Crystal, Space group, Functional, Electronic density of states near the Fermi level (within about 0.2 eV) [states/eV per atom]
rhombohedral Pd₃SeS₅, "R3, #146", r2SCAN, 0.288